| crystal | symmetry | system | functional | remark | result |
|---|---|---|---|---|---|
| bare Mo(110) slab | - | reaction [C5H7O2]* + Mo(CO)6 → [C5H7O2]Mo(CO)5* + CO at a full inhibitor layer of acetylacetone (enol) (bound by Hacac → C5H7O2* + ½ H2; 3.3 per nm²), 1.54 nm² cell, gas at 10 Pa | transition-state theory on r2SCAN+rVV10 | not checked against measurements; an unconfirmed saddle; with estimated vibrations | Arrhenius activation energy for reaction from the adsorbed state (250 °C) 2.15 eV; log10 of the forward prefactor in s⁻¹ at 250 °C, with the adsorbed state as the initial state 9.0; log k (base 10, k in s⁻¹) for the surface reaction from the adsorbed state at 250 °C -11.7; log10 k<sub>r</sub> (reverse reaction, k<sub>r</sub> in s⁻¹) at 250 °C 6.0; log10 of the reactive sticking probability at 250 °C -24.7 |
| N/β-Si<sub>3</sub>N<sub>4</sub>(0001) (6.0 NH<sub>2</sub> nm⁻², 6.0 NH nm⁻²) | - | coverage 0.67 per nm² | r2SCAN+rVV10 | at best metastable, as a reacted form is lower in r2SCAN+rVV10; a bond of the surface opens | q<sub>ads</sub> (Bader, net) -0.95 e; E<sub>vac</sub>(after adsorption) − E<sub>vac</sub>(before adsorption) 0.39 eV; magnitude of the net Hirshfeld spin moment on the adsorbate 0.53 Bohr magnetons |
| gas-phase dissociation SiMe2(OH)2 → SiMe(OH)2 + CH3 | - | - | B2GP-PLYP-D3(BJ)//ωB97X-D3(BJ) | not checked against measurements | bond dissociation energy (BDE) at 0 K 3.96 eV |
| pristine RuAl(110) | - | surface Ru atom (bonded to 6 Al and 4 Ru, and to I of the adsorbate; 0.1 Å above the adsorbate-free surface's top heavy atom; one of 4 alike) beside intact adsorbed SiI4, coverage 1.00 per nm² | r2SCAN ΔSCF on r2SCAN+rVV10 geometries | its lab check passed, but had no case like this; its calibration, in a metal, may not carry over; at best metastable, as a reacted form is lower | Fermi-referenced Ru 3d5/2 XPS binding energy calibrated to a single measured peak 278.64 eV |
| Ti(N(CH<sub>3</sub>)<sub>2</sub>)Cl<sub>2</sub>* → TiCl<sub>2</sub>* + N(CH<sub>3</sub>)<sub>2</sub>* on the Al-terminated γ-TiAl(110) surface | - | - | rev-vdW-DF2 | this method missed its lab check | E<sub>TS</sub> − E<sub>IS</sub>, with the adsorbed reactant as initial state 0.93 eV |
| oxygen vacancy (V_O) close to the interface between amorphous Al<sub>2</sub>O<sub>3</sub> and amorphous In<sub>3</sub>GaZn<sub>2</sub>O<sub>8</sub> | - | 1.7 Å into the amorphous In3GaZn2O8 from interface 2, total charge +1, reaction: H in the O vacancy → the vacancy + H on a nearby anion | HISS + transition-state theory with a kT/h prefactor | one path at one site in one model; not checked against measurements | log10(k<sub>forward</sub> [s⁻¹]), ZPE included, at 125 °C -10.9; log10(k<sub>forward</sub> [s⁻¹]), ZPE included, at 400 °C -0.9; base-10 logarithm of the reverse rate constant (s⁻¹) including zero-point energy at 125 °C -9.1; base-10 logarithm of the reverse rate constant (s⁻¹) including zero-point energy at 400 °C 0.1 |
| monoclinic hafnium oxide | #14 | P substituting for O, charge +2, spin 1/2, on the O site with 3 Hf at a mean 2.08 Å, about C1 symmetry, nucleus: O with 4 Hf at 2.12 to 2.28 Å, 2.77 Å from the atom with the most spin | r2SCAN on HSE06 geometries | this charge is never the stable one | oxygen-17 quadrupole coupling constant (QCC) 0.59 MHz; net spin within the atom's Voronoi cell 0.042 electrons |
| pristine TiN(100) | - | tricarbonyl(2,3-dimethylbutadiene)ruthenium adsorbed on a full inhibitor layer of 3-hexyne (bound by hexyne → C6H9* + ½ H2; 2.8 per nm²), 1.78 nm² cell, gas at 10 Pa | transition-state theory on optB88-vdW//r2SCAN+rVV10 | not checked against measurements; its electronic state is in doubt; with estimated vibrations | lg θ<sub>eq</sub> for molecular adsorption at 250 °C, with no reactions considered -8.3 |
| SiMe4 adsorbed on Si(100)-(2×1), with one Cl on each dimer atom | - | coverage 0.85 per nm², intact | r2SCAN+rVV10 | not checked against measurements | energy of adsorption, negative when adsorption is favorable -0.29 eV |
| amorphous In-Zn oxide (In:Zn = 1:1) | - | In atom (bonded to 5 O; 3.76 Å from the defect) at an O vacancy holding two H (charge +2; as one H on metal and a hydroxyl; the missing O was bonded to 4 In; nearest metals In at 2.0 Å, In at 2.1 Å, In at 2.4 Å, In at 2.6 Å and In at 3.5 Å) | r2SCAN meta-GGA | not checked against measurements; a learned potential made the glass; without the cell's charged background, about 0.2 eV higher per unit of positive charge; with the core hole its sign may differ | In 1s binding energy shift without final-state effects, relative to the In average in the defect-free film 0.47 eV; In 1s binding energy shift in the initial-state approximation, relative to the same atom without the defect 0.14 eV |
| an isolated pair of neutral Y and Mo atoms | - | lowest electronic state found, spin-unrestricted | scalar-relativistic r2SCAN | - | ⟨S²⟩(R = 0.3 Å) 0.75; ⟨S²⟩(R = 0.35 Å) 1.76; ⟨S²⟩(R = 0.4 Å) 0.75; ⟨S²⟩(R = 0.45 Å) 0.75; ⟨S²⟩(R = 0.5 Å) 0.75; ⟨S²⟩(R = 0.6 Å) 0.75 |
| unmodified cobalt (0001) | - | ordered monolayer of the alkyne C14H26 (R-C≡CH → RCC* + ½ H2, R = dodecyl), 3.81 molecules per nm², 1 per cell | rev-vdW-DF2 | - | number of gauche defects in the tails 0 per cell; mean number of adsorbate–substrate bonds 6 per molecule; average length of the bonds between the molecule's carbon and surface cobalt 2.02 Å |
| silicon dangling bond with two Si neighbors and one O neighbor, near the interface between Si(001) and HfO<sub>2</sub> | - | 0.6 Å into the Si from interface 2, the lower (001) face of Si against HfO2, total charge +1, reaction: Si-H → bare Si + H in a nearby bond | HISS + transition-state theory with a kT/h prefactor | one path at one site in one model; the same calculation in HSE06 missed its lab check | base-10 logarithm of the reverse rate constant (s⁻¹) including zero-point energy at 125 °C 4.4; base-10 logarithm of the reverse rate constant (s⁻¹) including zero-point energy at 400 °C 8.1 |
| the gas-phase ion-pair formation e⁻ + SnMe3Et → SnMe3⁻ + C2H5⁺ + e⁻ | - | - | B2GP-PLYP-D3(BJ)//ωB97X-D3(BJ) | not checked against measurements | thermodynamic energy threshold E<sub>thr</sub> at 0 K 9.28 eV |
| HCl/GaN(0001) with OH and H<sub>2</sub>O on the top-layer Ga atoms in a 3:1 ratio | - | coverage 0.95 per nm², intact | r2SCAN+rVV10 | the slab has an unscreened polarization field; the surface is metastable, as it has a lower form; at best metastable, as a reacted form is lower in r2SCAN+rVV10 | q<sub>ads</sub> (Bader, net) -0.07 e; E<sub>vac</sub>(after adsorption) − E<sub>vac</sub>(before adsorption) 0.61 eV |
| TiSi<sub>2</sub>(001) (Strukturbericht C54, clean surface) | - | surface Ti atom (bonded to 8 Si, and to O of the adsorbate; level with the adsorbate-free surface's top heavy atom; one of 2 alike) beside intact adsorbed hexafluoroacetylacetone (enol), coverage 0.64 per nm² | r2SCAN ΔSCF on r2SCAN+rVV10 geometries | its lab check passed, but had no case like this; the thin slab distorts; the surface is metastable, as it has a lower form | Ti 2p3/2 BE shift from the substrate signal 0.64 eV; initial-state contribution to the Ti 2p3/2 core-level shift relative to the substrate peak 0.97 eV; final-state (screening) contribution to the Ti 2p3/2 binding energy shift from the substrate line -0.33 eV |